Calculated properties

| Compound | Symmetry | Case | Theory | Remark | Result |
|---|---|---|---|---|---|
| a-SiO2 with an OH site density of 4.1 sites/nm² | - | reaction O-[C4H12NSi]* + AlMe2(OiPr) → O-AlMe(OiPr)* + [C4H12NSi]Me (AlMe2(OiPr) = isopropoxodimethylaluminium) at a full inhibitor layer of bis(dimethylamino)dimethylsilane (bound by SiMe2(NMe2)2 + H* → SiC4H12N* + C2H7N; 2.1 per nm²), less one molecule per cell,, 1.45 nm² cell | rev-vdW-DF2//r2SCAN+rVV10 | not checked against measurements; one patch of a glass that a learned potential made; the reference layer relaxed to a lower form; the slab has a lower form | transition-state energy (relative to the separated reactants) 0.87 eV; activation barrier (from the adsorbed state) 2.27 eV; reaction energy (from the separated reactants to the adsorbed products) -1.17 eV; reaction energy (from the separated reactants to the separated products) -0.68 eV |
| Al-doped Ge (Fd-3m, 6.8×10²⁰ cm⁻³, 1.56 at.% substitutional Al) | - | periodic array of neutral dopants, at the undoped r2SCAN lattice, no spin-orbit coupling, conduction band edge taken at L | DFT (r2SCAN) | the same calculation in HSE06 missed its lab check | rise of the absorption edge (undoped host with as many holes in jellium) 0.644 eV; optical effective mass (undoped host with as many holes in jellium) 0.288 m_e; unscreened plasma energy (undoped host with as many holes in jellium) 1.81 eV |
| the reaction MoO2F* → MoO2* + F* on Mo(111) | - | - | harmonic transition-state theory on RPBE//rev-vdW-DF2 | the saddle has no imaginary mode on a rigid slab | log10 of the forward rate constant in s⁻¹ (200 °C) 11.4; log10 of the forward rate constant in s⁻¹ (300 °C) 11.7; log10 of the forward rate constant in s⁻¹ (400 °C) 12.0; log10 of the backward rate constant in s⁻¹ (300 °C, per site at unit coverages) 11.7 |
| 4H-SiC | P63mc | interstitial O, in its lowest form at each charge | hybrid DFT (HSE06) | not checked against measurements | lowest principal value of the elastic dipole (positive if it expands the crystal) (charge 0) 3.0 eV; middle principal value of the elastic dipole (positive if it expands the crystal) (charge 0) 7.9 eV; highest principal value of the elastic dipole (positive if it expands the crystal) (charge 0) 31.6 eV |
| tetragonal (P42/nmc) HfO2 co-doped with 6.25 at.% La and 3.12 at.% W (cation basis) | - | stress-free, one quasi-random Hf29La2WO64 cell | DFT (LDA) | the same calculation in r2SCAN+rVV10 missed its lab check; the tetragonal cell is distorted, and is tetragonal only on average | energy relative to the polar Pca21 phase 15.2 meV per formula unit |
| 6-atom Pt cluster on bare W-terminated WC(0001) | - | lowest flat-lying form | r2SCAN+rVV10 | - | shortest Pt-Pt distance within the cluster 2.81 Å; shortest distance to a surface W atom 2.54 Å; net Bader charge on the cluster -3.94 e; net Hirshfeld spin moment on the cluster 0.0 μB; adhesion energy against the free cluster frozen in this shape (positive if bound) 25.29 eV |
| amorphous Al2O3 with 7.2 OH per nm² | - | MoCl5 adsorbed on a full inhibitor layer of butylsilane (bound by SiH3(nBu) + H* → SiC4H11* + H2; 2.7 per nm²), 1.11 nm² cell | r2SCAN+rVV10 | not checked against measurements; one patch of a glass that a learned potential made; the slab has a lower form | molecular adsorption energy (negative if bound) -1.05 eV |
| beta-Si3N4 (0001) with 6.0 OH and 6.0 NH groups per nm² | - | trichloro(cyclopentadienyl)hafnium adsorbed, 1.50 nm² cell | transition-state theory on r2SCAN+rVV10 | not checked against measurements; includes a surface proton's move; the slab has a lower form | Arrhenius activation energy of molecular desorption (250 °C) 1.10 eV; log10 of the prefactor of molecular desorption in s⁻¹ (250 °C) 18.8; log10 of the rate constant of molecular desorption in s⁻¹ (150 °C) 5.7; log10 of the rate constant of molecular desorption in s⁻¹ (250 °C) 8.2; log10 of the rate constant of molecular desorption in s⁻¹ (350 °C) 9.9; log10 of the rate constant of molecular desorption in s⁻¹ (450 °C) 11.1 |
| Si + Pd system (two neutral atoms in free space) | - | lowest electronic state found, relative to the separate atoms | scalar-relativistic CCSD(T) | not checked against measurements | interaction energy (0.2 Å apart) 11499.6 eV; interaction energy (0.25 Å apart) 7053.1 eV; interaction energy (0.3 Å apart) 4650.9 eV; interaction energy (0.35 Å apart) 3243.7 eV; interaction energy (0.4 Å apart) 2298.6 eV; interaction energy (0.45 Å apart) 1643.6 eV |
| wurtzite AlN | P63mc | P on Al's site, charge 0 | DFT (r2SCAN) | - | Bader charge of N (mean over 3 atoms 1.8 Å from the defect's centre) -2.25 e; Bader charge of N (one atom 2.8 Å from the defect's centre) -2.36 e; Bader charge of Al (mean over 9 atoms 3.1 Å from the defect's centre) 2.40 e; Bader charge of N (one atom 3.1 Å from the defect's centre) -2.39 e; Bader charge of Al (one atom 3.2 Å from the defect's centre) 2.40 e; Bader charge of Al (one atom 4.8 Å from the defect's centre) 2.42 e |
| monolayer WSe2 with an adsorbed Ni_6 cluster | - | unreacted with the surface | r2SCAN+rVV10 | this method missed its lab check; the flat form isn't level | energy of the heaped or upright form less the flat-lying form -1.36 eV |
| sinoite (disilicon dinitride oxide) | - | C_{Si} | DD-RSH-CAM | this charge state isn't settled | distance from the C atom to its nearest neighbour, O (charge -2) 1.39 Å; displacement of the C atom from the lattice site (charge -2) 1.03 Å |